First-principles data

According to r²SCAN+rVV10, tetragonal Ge2 Ni2 Pd1 Ru1 (space group P4mm, no. 99) has a mean atomic volume of 13.0 Å³/atom.
According to rVV10, monoclinic Cl6 Mg1 V2 (space group C2/m, no. 12) (remark: not the ground state) has a mean atomic volume of 21.9 Å³/atom.